First-principles data

According to PBEsol, a neutral Ir vacancy in BaIr (P63/mmc) (32-atom cell, Ba-rich) (remark: doubtful) has an energy of formation of 1.14 eV.

At the HSE06 level, a neutral missing As atom (site 3 of 5) in orthorhombic ordered Ga0.125Al0.875As (Amm2) (pure-element reservoirs, 64-atom supercell) (remark: doubtful: it includes the strain energy of another functional's geometry) shows an energy of formation of 4.75 eV.

According to r2SCAN, a neutral Nb-on-Ti antisite (site 3 of 3) in NbTi3O8 (Pmm2) (24-atom cell, from the pure elements) has an energy of formation of 2.31 eV.

According to rVV10, a neutral missing Ga atom in monoclinic GaIn2Se3 (C2/m) (pure-element reservoirs, 36-atom supercell) has an energy of formation of 2.94 eV.

At the r2SCAN level, a neutral missing Ga atom (site 3 of 4) in monoclinic Ga4InAs4Sb (Cm) (pure-element reservoirs, 30-atom supercell) shows an energy of formation of 3.50 eV.

At the PET-OMat-S (machine-learned potential) level, a neutral missing Se atom (site 2 of 5) in a sheet of Mo4NbSSe9 (pure-element reservoirs, 30-atom supercell) shows an energy of formation of 2.84 eV.

At the BEEF-vdW level, a neutral Ga interstitial in orthorhombic ordered In0.75Ga0.25As (Pmm2) (pure-element reservoirs, 32-atom supercell) shows an energy of formation of 1.83 eV.

At the HSE06 level, a neutral Pd vacancy (next to 2 As and 2 Ge) in La2Pd4Ge3As (P4mm) (30-atom cell, from the pure elements) (remark: doubtful: it includes the strain energy of another functional's geometry) shows an energy of formation of 1.54 eV.

According to MACE-MPA-0 (machine-learned potential), neutral interstitial N in trigonal Hf6O (P-31m) (Hf-rich environment, 28 atoms per supercell) has an energy of formation of -3.66 eV.

According to WC, a neutral missing Cr atom (4-fold site) in triclinic CrRbCl3 (P-1) (pure-element reservoirs, 30-atom supercell) (remark: not the ground state; doubtful: it includes the strain energy of another functional's geometry) has an energy of formation of -0.62 eV.

At the rVV10 level, a neutral In antisite on the Pd site (site 1 of 4) in tetragonal In2CuPd9 (P4/mmm) (pure-element reservoirs, 24-atom supercell) (remark: doubtful: it includes the strain energy of another functional's geometry) shows an energy of formation of -1.13 eV.

At the r2SCAN level, a neutral Ga antisite on the P site (site 3 of 3) in monoclinic Ga6P5Sb (Cm) (pure-element reservoirs, 36-atom supercell) shows an energy of formation of 1.73 eV.

According to optB88-vdW, a neutral missing Sr atom in tetragonal ScSrSb (P4/nmm) (pure-element reservoirs, 24-atom supercell) (remark: doubtful: it includes the strain energy of another functional's geometry) has an energy of formation of 1.57 eV.

At the SCAN+rVV10 level, a neutral missing H atom in rhombohedral H3SBr (R3m) (pure-element reservoirs, 35-atom supercell) (remark: doubtful: it includes the strain energy of another functional's geometry) shows an energy of formation of 1.25 eV.

According to r2SCAN+D3(BJ), a neutral missing Bi atom in monoclinic BiIn2SbTe4 (P2/m) (pure-element reservoirs, 32-atom supercell) (remark: doubtful) has an energy of formation of 0.07 eV.

At the r2SCAN level, a neutral Zn vacancy (next to 7 Ga and 3 Zn) in LaZn5Ga7 (C2) (26-atom cell, from the pure elements) (remark: doubtful) shows an energy of formation of -0.24 eV.

According to HSE06, a neutral missing Ga atom (next to 2 As and 2 P) in monoclinic Ga3In2PAs4 (Cm) (pure-element reservoirs, 30-atom supercell) (remark: doubtful: it includes the strain energy of another functional's geometry) has an energy of formation of 4.59 eV.

According to optB86b-vdW, a neutral Ga-on-Sb antisite in Y6GaSb2 (P31m) (27-atom cell, from the pure elements) (remark: doubtful: it includes the strain energy of another functional's geometry) has an energy of formation of 1.36 eV.

According to PBEsol, neutral interstitial O in orthorhombic Sn4Mn (Fmmm) (Mn-rich environment, 30 atoms per supercell) (remark: doubtful: a reported test of magnetic order or of stability may not show what is said of it) has an energy of formation of -0.82 eV.

At the r2SCAN+D4 level, a neutral P vacancy (site 1 of 3) in Al4B3P3As4 (R3m) (56-atom cell, from the pure elements) (remark: doubtful: it includes the strain energy of another functional's geometry) shows an energy of formation of 4.11 eV.

According to PBEsol, a neutral missing Ga atom (next to 3 N) in monoclinic Al5Ga3N4P4 (Pm) (pure-element reservoirs, 32-atom supercell) has an energy of formation of 3.49 eV.

According to MACE-MPA-0+D3(BJ) (machine-learned potential), a neutral missing Ba atom (13-fold site) in tetragonal Bi2Ba5O2 (P4/mmm) (pure-element reservoirs, 36-atom supercell) has an energy of formation of 2.18 eV.

According to AM05, a neutral missing Hf atom (site 1 of 2) in orthorhombic IrWHf2O8 (Cmm2) (pure-element reservoirs, 24-atom supercell) (remark: doubtful: it includes the strain energy of another functional's geometry) has an energy of formation of 8.69 eV.

At the PBEsol level, a neutral missing Sr atom in cubic AgPdSrBa (F-43m) (pure-element reservoirs, 32-atom supercell) shows an energy of formation of 1.67 eV.

According to HSE06, a neutral Ga interstitial in rhombohedral Ga2Zn2Ca2Sr (R-3m) (pure-element reservoirs, 28-atom supercell) (remark: doubtful: it includes the strain energy of another functional's geometry) has an energy of formation of -0.13 eV.

At the optB88-vdW level, a neutral Se antisite on the Po site in trigonal Ba3Se2Po (P-3m1) (pure-element reservoirs, 24-atom supercell) (remark: doubtful: it includes the strain energy of another functional's geometry) shows an energy of formation of -1.02 eV.

According to SOGGA11, a neutral H interstitial in Ba2TlNbO6 (R-3) (30-atom cell, from the pure elements) (remark: doubtful: it includes the strain energy of another functional's geometry) has an energy of formation of 1.22 eV.

According to r2SCAN+D3(BJ)-ATM, a neutral Cd vacancy (site 1 of 7) in Cd7S2Te5 (R3m) (42-atom cell, from the pure elements) (remark: doubtful: it includes the strain energy of another functional's geometry) has an energy of formation of 3.08 eV.

At the HSE06 level, a neutral H interstitial in KAgZrF6 (P312) (27-atom cell, from the pure elements) shows an energy of formation of 1.64 eV.

At the PBEsol level, a neutral Pd antisite on the Pt site (next to 4 Pd and 8 Pt) in tetragonal NiPdPt6 (P4/mmm) (pure-element reservoirs, 32-atom supercell) shows an energy of formation of -0.03 eV.

According to r2SCAN+rVV10, a neutral Zn antisite on the Zr site (13-fold site) in monoclinic ZnFeZr6 (C2/m) (pure-element reservoirs, 32-atom supercell) (remark: doubtful: it includes the strain energy of another functional's geometry) has an energy of formation of 0.40 eV.

According to r2SCAN, a neutral missing O atom in tetragonal NiBa3N2O (P4/mmm) (pure-element reservoirs, 28-atom supercell) has an energy of formation of 5.86 eV.